Computed values

crystal  symmetry  theory  result
YZrP$_2$  R$\bar{3}$m, no. 166  r²SCAN  elastic tensor component C$_{11}$ 208 GPa; elastic tensor component C$_{12}$ 56.5 GPa; elastic tensor component C$_{13}$ 79.0 GPa; elastic tensor component C$_{33}$ 189 GPa; elastic tensor component C$_{44}$ 97.2 GPa; elastic tensor component C$_{14}$ 30.3 GPa
Ag(O2)F  Cmcm  r²SCAN+rVV10  elastic tensor component C$_{11}$ 86.6 GPa; elastic tensor component C$_{12}$ -4.2 GPa; elastic tensor component C$_{13}$ 1.4 GPa; elastic tensor component C$_{22}$ 20.8 GPa; elastic tensor component C$_{23}$ 16.8 GPa; elastic tensor component C$_{33}$ 30.2 GPa
Mn2CrTi3(PO4)6  R3  r²SCAN+U  elastic tensor component C$_{15}$ 0.8 GPa
Ti$_2$Nb$_2$Mo$_3$  C2/m, no. 12  r²SCAN  elastic tensor component C$_{44}$ 45.9 GPa; elastic tensor component C$_{55}$ 66.0 GPa; elastic tensor component C$_{66}$ 75.4 GPa; elastic tensor component C$_{15}$ -14.5 GPa; elastic tensor component C$_{25}$ -2.1 GPa; elastic tensor component C$_{35}$ 15.6 GPa
Hf$_2$PtSi$_2$  P4/mbm, no. 127  r²SCAN  elastic tensor component C$_{11}$ 308 GPa; elastic tensor component C$_{12}$ 127 GPa; elastic tensor component C$_{13}$ 138 GPa; elastic tensor component C$_{33}$ 250 GPa; elastic tensor component C$_{44}$ 123 GPa; elastic tensor component C$_{66}$ 103 GPa
Rh$_3$Se$_4$  P$\bar{1}$, no. 2  r²SCAN  elastic tensor component C$_{44}$ 50.0 GPa; elastic tensor component C$_{55}$ 49.5 GPa; elastic tensor component C$_{66}$ 49.3 GPa; elastic tensor component C$_{14}$ -7.6 GPa; elastic tensor component C$_{15}$ -16.5 GPa; elastic tensor component C$_{16}$ 19.9 GPa
FeMo$_2$Se$_4$  P$\bar{1}$, no. 2  r²SCAN  elastic tensor component C$_{24}$ -4.9 GPa; elastic tensor component C$_{25}$ 3.0 GPa; elastic tensor component C$_{26}$ -4.1 GPa; elastic tensor component C$_{34}$ -3.0 GPa; elastic tensor component C$_{35}$ -9.6 GPa; elastic tensor component C$_{36}$ 1.3 GPa
In$_2$GaF$_8$  C2/m, no. 12  r²SCAN  elastic tensor component C$_{44}$ 20.8 GPa; elastic tensor component C$_{55}$ 59.3 GPa; elastic tensor component C$_{66}$ 18.6 GPa; elastic tensor component C$_{15}$ -20.4 GPa; elastic tensor component C$_{25}$ 28.7 GPa; elastic tensor component C$_{35}$ 6.5 GPa